Simulation summary

| Compound | Symmetry | System | Method | Remark | Specific surface energy [J/m²] |
|---|---|---|---|---|---|
| Ru5Pt2 | Immm | (010) face, 3.8-Å-thick slab | r²SCAN | - | 2.8 |
| V3PdCu | I4mm | (110) face, 8.5-Å-thick slab | r2SCAN+SOC | - | 2.3 |
| Cu2SiSe4 | I-42m | (101) face, 18.9-Å-thick slab | WC | doubtful: it includes the strain energy of another functional's geometry | 0.4 |
| Ca2PdAl3 | P63/mmc | (10-10) surface, 14.5 Å film | HSE03 | doubtful: it includes the strain energy of another functional's geometry | 0.8 |